First-principles data

At the DFT-PBEsol level, RbCdSb (space group P4/nmm) (+1.2% biaxial strain in the (001) plane) shows an energy difference ΔE with respect to the unstrained lattice of 1.153 meV atom⁻¹ and a mean in-plane stress (negative in compression) of 0.550 GPa.